compound; space group; system; method; nearest-neighbor distance averaged over all atoms [angstrom]; slab thickness d between the centres of the outermost atoms [angstrom]; minimum distance between any two atoms [angstrom]
MgBeCd₂Te₄; Cm; (010) face, 8.8 Å film; hybrid DFT (HSE06); 2.597; 7.599; 2.383
SnGe₃; R3̄; (112̄0) face, 10.3 Å film; DFT (r2SCAN); 2.543; 9.607; 2.465